Task: estimate the PET-OMat-S (machine-learned potential) result for MoW (space group Cmmm) ((010) in-plane biaxial strain of +1%).
Answer: ΔE vs. the undeformed cell 4.498 meV atom⁻¹ and half-trace of the in-plane stress tensor (compression negative) 4.413 GPa

Task: estimate the PET-MAD-S 1.6 (machine-learned potential) result for 27R-SiC (space group R3m) (+2% biaxial strain in the (0001) plane).
Answer: ΔE vs. the undeformed cell 13.69 meV atom⁻¹ and half-trace of the in-plane stress tensor (compression negative) 10.27 GPa

Q: What does PET-OMAD-S (machine-learned potential) give for Ni5Ge3 (space group C2/c) (under uniaxial strain of +2% in the [001] direction, other dimensions fixed)?
A: The ΔE vs. the undeformed cell is 3.360 meV atom⁻¹ and the uniaxial tensile stress (negative in compression) is 4.460 GPa.

Task: estimate the GGA-PBEsol result for monoclinic Ga2O3 (+2.4% biaxial (001) strain at constant perpendicular cell length).
Answer: ΔE vs. the undeformed cell 12.67 meV atom⁻¹ and half-trace of the in-plane stress tensor (compression negative) 8.719 GPa

Task: estimate the PET-MAD-S 1.6 (machine-learned potential) result for SiO2 (space group P6_222) ((0001) in-plane biaxial strain of +3%).
Answer: ΔE vs. the undeformed cell 10.97 meV atom⁻¹ and half-trace of the in-plane stress tensor (compression negative) 4.337 GPa

Q: What does PBE+D3(BJ) give for Hf4S5Te3 (space group Pm) (+3% uniaxial strain along [010], other dimensions held)?
A: The ΔE vs. the undeformed cell is 6.094 meV atom⁻¹ and the uniaxial tensile stress (negative in compression) is 2.917 GPa.

Task: estimate the GFN1-xTB (tight binding) result for W4SeS7 (space group Cm) ((100) in-plane biaxial strain of -1.6%).
Answer: ΔE vs. the undeformed cell 6.619 meV atom⁻¹ and half-trace of the in-plane stress tensor (compression negative) -3.967 GPa

Task: estimate the GGA-PBE result for γ-Ge3N4 (space group Fd-3m) (-1% uniaxial strain along [110]).
Answer: ΔE vs. the undeformed cell 1.489 meV atom⁻¹ and uniaxial tensile stress (negative in compression) -4.177 GPa